MACE-MPA-0 (machine-learned potential) predicts that ordered TlBr0.8I0.2(100) surface (space group C2/m) (20.3 Å thick film) has a surface energy σ of 0.2 J/m2.

DFT-r2SCAN gives the (110) surface of Ta3Ru4Al (space group P4/mmm) (8.6 Å film) a surface energy σ of 2.5 J/m2.

PET-MAD-S 1.6 (machine-learned potential) predicts that the (11-20) surface of LaScSe2 (space group R-3m) (11.9 Å film) has a surface energy σ of 1.0 J/m2.

DFT-HSE06 predicts that a (111) slab of thallium hexachloroplatinate (Tl2PtCl6) (space group Fm-3m) (5.6 Å thick film) has a surface energy σ of 0.0 J/m2.

PET-MAD-S 1.6+D3(BJ) (machine-learned potential) predicts that Cd4HgSeTe4(010) surface (space group Imm2) (11.4 Å thick film) has a surface energy σ of 0.4 J/m2.

MS-PBEl gives VPd5(010) surface (space group Cmmm) (22.8 Å thick film) (remark: doubtful: it includes the strain energy of another functional's geometry) a surface energy σ of 1.4 J/m2.

DFT-PBEsol predicts that KCd2F5(100) surface (space group Immm) (7.0 Å thick film) has a surface energy σ of 0.4 J/m2.

DFT (LDA) gives V3Cr2Ru(101) surface (space group P4/mmm) (5.5 Å thick film) (remark: doubtful: it includes the strain energy of another functional's geometry) a surface energy σ of 3.8 J/m2.

SG4 gives ordered Cd0.8Zn0.2S(100) surface (space group Imm2) (8.1 Å thick film) (remark: doubtful: it includes the strain energy of another functional's geometry) a surface energy σ of 0.4 J/m2.

optB88-vdW gives the (11-20) surface of KScSe2 (space group R3m) (17.7 Å film) (remark: doubtful: it includes the strain energy of another functional's geometry) a surface energy σ of 0.6 J/m2.

r2SCAN+rVV10 predicts that Cu3Au-type Mn3Sb(111) surface (4.3 Å thick film) has a surface energy σ of 1.1 J/m2.

DFT-PBEsol gives Ta2NbW2Mo4(100) surface (space group C2/m) (12.8 Å thick film) a surface energy σ of 3.6 J/m2.